CuNi9O10 [No. 2] by r²SCAN+U+rVV10 => largest atomic moment 1.65 μB, magnetisation 0.06 T
Ti4C [C2/m] by r²SCAN (remark: the magnetic order is undecided) => largest atomic moment 0.43 μB, magnetisation 0.00 T, size of the spin polarisation at Fermi level 0.00 %, lead of parallel spins over the best other order -4 meV per magnetic atom
Pt2MnIn [No. 139] by r²SCAN => largest atomic moment 4.12 μB, magnetisation 0.80 T, size of the spin polarisation at Fermi level 23 %, lead of parallel spins over the best other order 45 meV per magnetic atom
SrCoRh [No. 129] by r²SCAN => largest atomic moment 2.17 μB, magnetisation 0.00 T, size of the spin polarisation at Fermi level 0.00 %, lead of parallel spins over the best other order -15 meV per magnetic atom
Co2PdAl4 [No. 139] by r²SCAN => largest atomic moment 1.02 μB, magnetisation 0.00 T, size of the spin polarisation at Fermi level 0.00 %, lead of parallel spins over the best other order -28 meV per magnetic atom
TiVN2 [No. 166] by r²SCAN => largest atomic moment 1.40 μB, magnetisation 0.00 T, size of the spin polarisation at Fermi level 0.00 %, lead of parallel spins over the best other order -197 meV per magnetic atom
Zr3MoN5 [P21/m] by HSE => largest atomic moment 1.08 μB, magnetisation 0.00 T
BaFe2O4 [No. 173] by r²SCAN => largest atomic moment 3.50 μB, magnetisation 0.00 T, lead of parallel spins over the best other order -443 meV per magnetic atom; vs measured: BaFe2O4 (Cmc21): ordered moment 4.58 μB (for Fe)
Mn2IrCuSb2 [I-42d] by r²SCAN => largest atomic moment 4.01 μB, magnetisation 0.84 T, size of the spin polarisation at Fermi level 59 %, lead of parallel spins over the best other order 104 meV per magnetic atom
Mn2FeP [No. 47] by r²SCAN => largest atomic moment 3.41 μB, magnetisation 0.53 T, size of the spin polarisation at Fermi level 24 %, lead of parallel spins over the best other order -99 meV per magnetic atom
Mn3PdP4 [No. 11] by r²SCAN => largest atomic moment 2.35 μB, magnetisation 0.00 T, size of the spin polarisation at Fermi level 0.00 %, lead of parallel spins over the best other order -36 meV per magnetic atom
AlNb3O6 [R3m] by r²SCAN (remark: the magnetic order is undecided) => largest atomic moment 0.09 μB, magnetisation 0.00 T, size of the spin polarisation at Fermi level 59 %
Ti2NbAl [No. 225] by r²SCAN (remark: the magnetic order is undecided) => largest atomic moment 0.17 μB, magnetisation 0.00 T, size of the spin polarisation at Fermi level 0.00 %, lead of parallel spins over the best other order 0.0 meV per magnetic atom
K36CrAg17Sb18 [No. 2] by r²SCAN (remark: the magnetic order is undecided) => largest atomic moment 4.05 μB, magnetisation 0.02 T, lead of parallel spins over the best other order 0.0 meV per magnetic atom
Na2Zr2Sb2O [No. 139] by r²SCAN => largest atomic moment 0.19 μB, magnetisation 0.00 T, size of the spin polarisation at Fermi level 0.00 %, lead of parallel spins over the best other order -9 meV per magnetic atom
ScCo4Be8 [I4/mmm] by r²SCAN => largest atomic moment 1.34 μB, magnetisation 0.00 T, size of the spin polarisation at Fermi level 0.00 %, lead of parallel spins over the best other order -53 meV per magnetic atom
PuCuHg [No. 74] by r²SCAN => largest atomic moment 5.27 μB, magnetisation 0.00 T, size of the spin polarisation at Fermi level 0.00 %, lead of parallel spins over the best other order -8 meV per magnetic atom
Mn7Co11C2 [No. 84] by r²SCAN => largest atomic moment 3.66 μB, magnetisation 2.06 T, size of the spin polarisation at Fermi level 46 %, lead of parallel spins over the best other order 61.3 meV per magnetic atom
Mn2Co4GeP [No. 141] by r²SCAN => largest atomic moment 3.26 μB, magnetisation 1.44 T, size of the spin polarisation at Fermi level 100 %, lead of parallel spins over the best other order 205 meV per magnetic atom
CaCu3O4 [No. 223] by r²SCAN+U => largest atomic moment 0.59 μB, magnetisation 0.00 T, lead of parallel spins over the best other order -74 meV per magnetic atom
Ni3ZrO5 [No. 8] by r²SCAN+U => largest atomic moment 1.66 μB, magnetisation 0.00 T, lead of parallel spins over the best other order -60 meV per magnetic atom
Y5Si2 [P1] by r²SCAN (remark: the magnetic order is undecided) => largest atomic moment 0.39 μB, magnetisation 0.03 T, size of the spin polarisation at Fermi level 9 %
Zn2NiO3 [No. 164] by HSE (remark: the magnetic order is undecided) => largest atomic moment 1.71 μB, magnetisation 0.00 T
Sc3Zr2Co4Pd6Al5 [No. 119] by r²SCAN => largest atomic moment 1.59 μB, magnetisation 0.00 T, size of the spin polarisation at Fermi level 0.00 %, lead of parallel spins over the best other order -31 meV per magnetic atom
Ca3O2 [P4/nmm] by r²SCAN => largest atomic moment 0.07 μB, magnetisation 0.00 T, size of the spin polarisation at Fermi level 0.00 %
MnO [Pca21] by r²SCAN+U => largest atomic moment 4.02 μB, magnetisation 0.00 T, lead of parallel spins over the best other order -131 meV per magnetic atom; vs measured: MnO (Fm-3m): ordered moment 4.58 μB (for Mn)
MnSbO(BO3) [No. 62] by r²SCAN+U => largest atomic moment 4.19 μB, magnetisation 0.00 T, lead of parallel spins over the best other order -31 meV per magnetic atom
Mn2Au2Te [P4/nmm] by r²SCAN+rVV10 => largest atomic moment 4.30 μB, magnetisation 0.40 T, size of the spin polarisation at Fermi level 3 %, lead of parallel spins over the best other order -113 meV per magnetic atom
MgMnIr [No. 129] by r²SCAN => largest atomic moment 3.78 μB, magnetisation 0.00 T, size of the spin polarisation at Fermi level 0.00 %, lead of parallel spins over the best other order -224 meV per magnetic atom
Ba2NiPdO5 [No. 14] by r²SCAN+U => largest atomic moment 0.84 μB, magnetisation 0.00 T, lead of parallel spins over the best other order -28 meV per magnetic atom
Mn4Ni2PdCu9 [No. 123] by r²SCAN => largest atomic moment 3.85 μB, magnetisation 0.00 T, size of the spin polarisation at Fermi level 0.00 %, lead of parallel spins over the best other order -77 meV per magnetic atom
SnVO3F [No. 14] by r²SCAN+rVV10 (remark: the magnetic order is undecided) => largest atomic moment 1.54 μB, magnetisation 0.34 T, size of the spin polarisation at Fermi level 100 %, lead of parallel spins over the best other order 0.0 meV per magnetic atom